When monoclinic ordered GeS₀.₅Se₀.₂₅Te₀.₂₅ (#6) ((001) in-plane biaxial strain of +2%, no out-of-plane cell relaxation) is calculated with GW (G₀W₀@PBE), the theoretical lowest direct bandgap is 1.154 eV.
When orthorhombic BeCd₂ZnSe₄ (#25) is calculated with PET-OMat-S (machine-learned potential), the K0 is 52 GPa.
When cubic Mn₂Ni₂OF₆ (#227) is calculated with PBE+U, the a-axis lattice constant is 10.15 Å.
When tetragonal RbScF₄ (#127) is calculated with PET-MAD-S 1.6 (machine-learned potential) (remark: without LO-TO splitting), the top zone-centre optical mode is 596 cm^-1.
We ran DFT-PBEsol on monoclinic Mg₃Cu₅O₈ (#6) and found that its mean atomic volume is 11 A^3/atom.
We ran DFT (r2SCAN) on full-Heusler VFe₂Al (uniaxial ε_[001] = -4.5%, ε⊥ = 0) (remark: without LO-TO splitting) and found that its top zone-centre optical mode is 442 cm^-1.
We ran PBE+D3(BJ) on hexagonal indium monosulfide (InS) (#194) and found that its wavenumber of the lowest-lying optical phonon at the Brillouin zone centre (negative if imaginary) is 21.61 cm^-1.
When trigonal PbCd₂SSe₂ (#164) (biaxial ε∥ = +3.6%, (0001) plane) is calculated with DFT-PBE (remark: without LO-TO splitting), the top zone-centre optical mode is 185 cm^-1.